Computed values

r²SCAN gives MgZr2Zn2 (Cmmm) an imaginary dielectric function ε2 (interband only) at 3 eV of 10 and an imaginary dielectric function ε2 (interband only) at 5 eV of 8.8.

r²SCAN predicts that TiMoGe (Pmmn) has an imaginary dielectric function ε2 (interband only) at 3 eV of 18 and an imaginary dielectric function ε2 (interband only) at 5 eV of 12.

r²SCAN predicts that ZrTaGaC (P-6m2) has an imaginary dielectric function ε2 (interband only) at 0.5 eV of 37, an imaginary dielectric function ε2 (interband only) at 0.75 eV of 38, an imaginary dielectric function ε2 (interband only) at 1 eV of 33, an imaginary dielectric function ε2 (interband only) at 1.25 eV of 32, an imaginary dielectric function ε2 (interband only) at 1.5 eV of 25 and an imaginary dielectric function ε2 (interband only) at 2 eV of 18.

r²SCAN+rVV10 gives K2NaSnAs2 (Ibam) an imaginary dielectric function ε2 (interband only) at 0.5 eV of 2.2, an imaginary dielectric function ε2 (interband only) at 0.75 eV of 0.65, an imaginary dielectric function ε2 (interband only) at 1 eV of 0.60, an imaginary dielectric function ε2 (interband only) at 1.25 eV of 3.1, an imaginary dielectric function ε2 (interband only) at 1.5 eV of 6.7 and an imaginary dielectric function ε2 (interband only) at 2 eV of 9.9.

r²SCAN gives AgSnIrS3 (Cmcm) an imaginary dielectric function ε2 (interband only) at 3 eV of 9.3 and an imaginary dielectric function ε2 (interband only) at 5 eV of 8.7.

r²SCAN+rVV10 gives La5ZnSe4 (I4/mmm) an imaginary dielectric function ε2 (interband only) at 3 eV of 3.7 and an imaginary dielectric function ε2 (interband only) at 5 eV of 6.4.

r²SCAN gives Ba3Zn11 (Immm) an imaginary dielectric function ε2 (interband only) at 0.5 eV of 79, an imaginary dielectric function ε2 (interband only) at 0.75 eV of 65, an imaginary dielectric function ε2 (interband only) at 1 eV of 39, an imaginary dielectric function ε2 (interband only) at 1.25 eV of 30, an imaginary dielectric function ε2 (interband only) at 1.5 eV of 26 and an imaginary dielectric function ε2 (interband only) at 2 eV of 19.

r²SCAN predicts that Sr2IrAu3Ge4 (P-4m2) has an imaginary dielectric function ε2 (interband only) at 3 eV of 8.0 and an imaginary dielectric function ε2 (interband only) at 5 eV of 7.3.

r²SCAN predicts that Sr2PtAl (Amm2) has an imaginary dielectric function ε2 (interband only) at 0.5 eV of 59, an imaginary dielectric function ε2 (interband only) at 0.75 eV of 37, an imaginary dielectric function ε2 (interband only) at 1 eV of 19, an imaginary dielectric function ε2 (interband only) at 1.25 eV of 16, an imaginary dielectric function ε2 (interband only) at 1.5 eV of 17 and an imaginary dielectric function ε2 (interband only) at 2 eV of 8.7.

r²SCAN gives Sc3Fe7B2 (R-3m) an imaginary dielectric function ε2 (interband only) at 0.5 eV of 53, an imaginary dielectric function ε2 (interband only) at 0.75 eV of 47, an imaginary dielectric function ε2 (interband only) at 1 eV of 48, an imaginary dielectric function ε2 (interband only) at 1.25 eV of 40, an imaginary dielectric function ε2 (interband only) at 1.5 eV of 30 and an imaginary dielectric function ε2 (interband only) at 2 eV of 20.

r²SCAN+rVV10 predicts that HgSb2 (Cmcm) has an imaginary dielectric function ε2 (interband only) at 3 eV of 13 and an imaginary dielectric function ε2 (interband only) at 5 eV of 3.0.

r²SCAN gives MoRu2Zn (Fm-3m) an imaginary dielectric function ε2 (interband only) at 0.5 eV of 6.1, an imaginary dielectric function ε2 (interband only) at 0.75 eV of 17, an imaginary dielectric function ε2 (interband only) at 1 eV of 29, an imaginary dielectric function ε2 (interband only) at 1.25 eV of 30, an imaginary dielectric function ε2 (interband only) at 1.5 eV of 42 and an imaginary dielectric function ε2 (interband only) at 2 eV of 51.